With DFT (r2SCAN), we obtain for Na4Al3Ge3O12Br (P-43n) a dE_g/dP of 82.4 meV/GPa, a computed volume deformation potential of the band gap aV of -4.67 eV, a computed rate of change of the minimum vertical gap with the natural logarithm of volume of -4.67 eV and an inverse volume compressibility of 56.7 GPa.
With DFT (r2SCAN), we obtain for Ca₃Pt₈Ag (R3m) a plasma frequency ωp of 4.42 eV, an RMS Fermi velocity of 4.91 ×10⁵ m/s, a product of resistivity and mean free path of 13.6 ×10⁻¹⁶ Ω m², a minimum plasma frequency of 4.40 eV, a Drude plasma energy (maximum over directions) of 4.45 eV and a ρ0λ along the best axis of 12.9 ×10⁻¹⁶ Ω m².
With DFT (r2SCAN), we obtain for Ca2AuSn (Amm2) an atomic volume of 27.1 Å3/atom.
Calculations on C₂₀H₁₆ClNO (P-1) with r2SCAN+rVV10 shifted to the HSE06 gap yield a computed absorption onset relative to the band gap of 0.06 eV, a direct absorption onset at α = 10 μm⁻¹ of 4.08 eV, an α_dir(589 nm) of 0.00 per μm and a photovoltaic efficiency limit of a 0.5 μm film from direct optical transitions of 4.6 %.